Computed values

Crystal	Space group	Case	Method	Remark	Result
β-Si3N4(0001) with 6.0 NH2 and 6.0 NH per nm²	-	reaction N-SiH2I* + H → N-SiHI* + H2 (hydrogen abstraction by a radical; following N-H* + SiH2I2 → N-SiH2I* + HI; the grafted Si is bonded to one NH of the surface), 1.50 nm² cell	HSE06-D3(BJ)//r2SCAN+rVV10 with a ωB97M-V cluster correction	not checked against measurements; no saddle was found	overall energy barrier including desorption (largest rise from any state to a subsequent one) 0.07 eV
Al2O3 (amorphous, 7.2 surface F per nm²)	-	surface O atom (bonded to 3 Al; 2.1 Å below the surface's top heavy atom; one of 7 alike)	r2SCAN ΔSCF on r2SCAN+rVV10 geometries	its lab check passed, but had no case like this; one small patch, and a learned potential made the glass; the surface is metastable, as it has a lower form	O 1s photoelectron peak position on a vacuum-referenced binding-energy scale calibrated with one experimental line 537.58 eV; O 1s BE shift from the substrate signal -0.14 eV; initial-state part of BE(O 1s) − BE(substrate O 1s) -0.46 eV; ΔBE_final(O 1s) vs. substrate peak 0.32 eV
Mo(100) slab, initially bare, with N surface coverage of 10.1 atoms per square nanometre	-	reaction NH3(g) → N(surface) + 3/2 H2(g), in-plane supercell area: 0.79 nm2	RPBE//r2SCAN+rVV10	r2SCAN+rVV10 missed its lab check; a rebuilt layer, which a real surface needn't reach; r2SCAN+rVV10's magnetism here may be an artefact	average reaction energy from zero to this coverage -0.73 eV
alpha-quartz SiO2	No. 154	Pt_Si center, atoms exchanged with reservoirs of the pure elements	HSE06	a hybrid suits this metal reservoir poorly; not checked against measurements	formation energy ΔEf with the Fermi level at the center of the bandgap 11.02 eV; lowest-formation-energy charge state at midgap -1 e; formation energy at the VBM for charge state +1 10.03 eV; formation energy at the VBM for charge state 0 11.46 eV; formation energy at the VBM for charge state -1 14.93 eV; formation energy at the VBM for charge state -2 20.31 eV
bare Si(001)-2×1	-	band of the antisymmetric Si-Cl stretch of Cl bonded to Si (one mode per cell) at the reacting site after the step SiH2Cl2(g) → SiHCl2* + H* (at the two atoms of one dimer (bare Si and bare Si)), slab model with a cell area of 2.4 nm²	PBEsol	not checked against measurements; the product may have lower forms; rough, from few k-points	infrared intensity per cell, sum of the two in-plane polarizations 120 km/mol
oxygen vacancy, amorphous InGaZnO4, 270 K/ps cooling	-	average over sites	HSE06	a learned potential made the glass; not checked against measurements; the RPA puts such levels lower in energy; some of its traps are shallow in r2SCAN, and may ionise in a larger cell	transition level ε(2+/0) measured down from the CBM -0.10 eV; EC − ε(+2/0) after any downhill hop in each charge state -0.17 eV; +2/0 charge transition level below the conduction-band edge, without any site change between charge states 0.05 eV
bare Cu(111) surface	-	reaction HfCp(NMe2)3 → Hf(C5H5)(NMe2)2* + NMe2* (HfCp(NMe2)3 = (cyclopentadienyl)tris(dimethylamido)hafnium) at a full inhibitor layer of ethanethiol (bound by EtSH → C2H5S* + ½ H2; 6.1 per nm²), less one molecule per cell,, 1.48 nm² surface unit cell, gas-phase pressure of 10 Pa	transition-state theory on r2SCAN+rVV10	not checked against measurements; a surface atom is drawn up, over an unknown barrier; from a constrained structure, not a true saddle; with estimated vibrations	log10(ν / s⁻¹) of the reaction out of the adsorbed state at 250 °C 9.8; log10 of the first-order rate constant for reaction of the adsorbed species, in s⁻¹, at 250 °C -17.5
tetragonal ZrO2	-	Ag_Zr center	HSE06	-	nearest-neighbor Ag-O distance (charge state -2) 2.14 Å; off-center distance of the Ag dopant, charge state -2 0.16 Å; nearest-neighbor Ag-O distance (charge state -3) 2.35 Å; off-center distance of the Ag dopant, charge state -3 0.00 Å
monoclinic HfO2	-	Ti_Hf-V_O pair, charge -2, spin 1, on the O site with 4 Hf at a mean 2.20 Å, about C1 symmetry, nucleus: Hf with 7 O at 2.08 to 2.27 Å, 3.39 Å from the atom with the most spin	PBEsol on HSE06 geometries	-	Voronoi atomic spin population ρ 0.015 electrons
gas-phase reaction Ge(acac)2 + H2O → Ge(OH)(acac) + Hacac	-	acac: acetylacetonato	CCSD(T)//PBE0-D3(BJ)	not checked against measurements	ΔH(298 K) of reaction 6.3 kJ mol⁻¹
wurtzite AlN	P63mc	Zn on Al's site next to interstitial H, charge 0, C3v symmetry, local vibrational mode: the only one, mainly a stretch of N-H	RPBE at r2SCAN's lattice	-	harmonic frequency ω 3443 cm⁻¹
gas-phase reaction HfFCl3 → HfCl3 + F	-	-	a collision-limit estimate on ωB97M-V//PBE0-D3(BJ)	not checked against measurements	upper-limit estimate of log10(k∞ / s⁻¹) at T = 200 °C -55.6; upper-limit estimate of log10(k∞ / s⁻¹) at T = 300 °C -43.0; upper-limit estimate of log10(k∞ / s⁻¹) at T = 400 °C -34.2
H2 adsorbed on Ru(10-15)	-	-	rev-vdW-DF2	-	closest H(ads)–Ru(surf) contact 1.77 Å; internal H-H bond length of the adsorbate 0.90 Å
O vacancy near the interface of SiO2 on the polar faces of 4H-SiC	-	5.3 Å from the C-face 4H-SiC (000-1) interface (interface 2) into the amorphous SiO2, bonded to 2 Si	HSE06	one site in one model	net spin moment, q = +2 0.00 Bohr magnetons; d_min(Si–Si) across the vacancy, q = +2 4.90 Å
4H-SiC	-	N_i center, global-minimum configuration found for each charge state	HSE06	not checked against measurements	relaxation volume for q = -1, EF at the VBM 10.5 Å3; ΔV_rel (q = -1, EF = EC) 10.2 Å3; slope of defect formation energy vs. (001) biaxial tensile strain, charge state -1, Fermi level at VBM -364 meV/%; strain derivative of the defect formation energy for uniaxial stress along [100] (tensile strain positive), charge state -1, EF at the VBM, minimum over defect orientations -221 meV/%; strain coefficient of the formation energy (tension positive) for uniaxial loading along [100] with free lateral relaxation, most positive over orientations, charge -1, Fermi level at EV 10 meV/%
wurtzite GaN	-	Mg_Ga-H_i pair, in the q = 0 charge state	r2SCAN	such values missed their lab check, which had only other elements	initial-state chemical shift of the Ga 2p binding energy with respect to the defect-free host, averaged over 3 atoms located 2.2 Å from the center of the defect 0.39 eV; initial-state chemical shift of the Ga 2p binding energy with respect to the defect-free host, averaged over 3 atoms located 4.0 Å from the center of the defect 0.14 eV; Ga 2p EB(defective) − EB(pristine) in the initial-state picture for an atom 4.6 Å from the defect centre -0.18 eV
amorphous phase of TiO2	-	reaction Ti-O + NH3 → Ti-NH2 + H-O of one molecule with one Ti-O bond, one bond selected for low E_product, r = 1.79 Å, θ(Ti–O–Ti) = 138°, nearest neighbors of attacked Ti: 5 O, of leaving O: 2 Ti	rev-vdW-DF2 on r2SCAN+rVV10 geometries	barely checked against measurements; a learned potential made the glass; other bonds change too; probably about 0.2 eV too low, to judge by coupled cluster on molecules; the search is unsure in glasses with a metal; the attacked bond doesn't fully break	transition state energy ETS (referenced to the free gas and pristine glass) 1.08 eV; activation energy relative to the molecule's lowest-energy state next to the bond 1.65 eV
Rh	No. 225	free-standing (100) slab, 0.76 nm thick,, 4-atomic-layer slab, ordered F adsorption on the top side at a coverage of 6.9 × 10¹⁴ atoms/cm²	RPBE on rescaled r2SCAN geometries	not checked against measurements	[E(slab + n F) − E(slab) − (n/2) E(F2)]/n without ZPE -2.58 eV
zinc-blende SiGe	F-43m	vacancy of Si, an ordered alloy, net spin 1 μB at charge +1 and 0 μB at charge 0	HSE06	the spin is unsure; a lower electronic state was found; such energies were too low in their lab check	vertical optical emission energy, conduction band to defect, charge +1 before capture 0.77 eV; vertical photoionization energy for hole emission from charge state +1 0.32 eV
stack of α-In2Se3-type Ga2Se3 (fourfold side up), α-In2Se3-type Ga2Se3 (fourfold side down) and α-In2Se3-type Ga2Se3 (fourfold side down) (bottom to top) in AcBbA BaAcB AbBcA stacking	-	atomic planes listed from the bottom, A/B/C for anions and a/b/c for cations	HSE06 on r2SCAN+rVV10 geometries	not checked against measurements	wavefunction weight on layer 2 from the bottom at the conduction band edge Ec 48 %; wavefunction weight on layer 3 from the bottom at the conduction band edge Ec 2 %
wurtzite AlN with Ca on 8.33% of the cation sites and Si on 8.33% of the cation sites	-	(0001) film at +1% biaxial strain, one quasi-random Al40Ca4Si4N48 cell, uniform polarization reversal through the layered hexagonal structure	PBEsol	the same calculation in r2SCAN+rVV10 missed its lab check; real films switch at far lower fields	forward-switching intrinsic Ec, from the steepest gradient of the energy–polarization path 33.3 MV/cm; intrinsic Ec from the steepest slope of the path (backward) 33.6 MV/cm
gas-phase reaction [InCl2(NMe2)]2 → 2 InCl2(NMe2)	-	-	a collision-limit estimate on r2SCAN-D4//PBE0-D3(BJ)	not checked against measurements	upper-limit estimate of log10(k∞ / s⁻¹) at T = 200 °C -6.3; upper-limit estimate of log10(k∞ / s⁻¹) at T = 300 °C -1.6; upper-limit estimate of log10(k∞ / s⁻¹) at T = 400 °C 1.6
hexagonal La2O3	P-3m1	Zr on La's site, net spin 0 μB at charge +1 and 1 μB at charge 0, in a metastable form at charge +1	HISS	from an extrapolated curve; such barriers missed their lab check, and real ones can be far lower	classical electron trapping barrier from configuration-coordinate potential energy curves, defect charge +1 before capture 0.08 eV; Marcus barrier height for electron trapping at the defect with charge +1 0.09 eV
aqueous conversion of [Pb(NO3)2(H2O)2] (square pyramidal, singlet, ligand bound by 3 O) to [Pb(NO3)2(H2O)4] (pentagonal pyramidal, singlet, ligand bound by 2 O)	-	balanced by liquid water; ligand, in any protonation state: nitrate	ωB97M-V/SMD//B3LYP-D4 with 12 explicit outer waters and a learned potential's vibrations	not checked against measurements; unsure by about 10 kJ/mol	ΔG°(25 °C) 9.0 kJ mol⁻¹